According to HSE06@PBE, a nanosheet of PdPtS2Se2 has an ionization potential (IP) of 5.99 eV. According to r2SCAN meta-GGA, the (110) surface of zinc-blende SiGe (F-43m) (5.9 Å film, hydrogen-capped) has an ionization potential (IP) of 4.84 eV.